Simulation summary

the Ge–H bond-breaking reaction between the OH⁻ anion and the Ge model cluster GeH(GeH3)2-H with water as solvent (with 4 extra water molecules treated explicitly, 1 mol L⁻¹ etchant, direct pathway involving no adduct) was studied in ωB97M-V/SMD//B3LYP-D4 (remark: this method missed its lab check; no saddle was found, so a constrained structure stands in for it), where its electronic energy of the first transition state relative to the separated reactants (Ge-O forms and Ge-H breaks) equals 72.9 kJ/mol.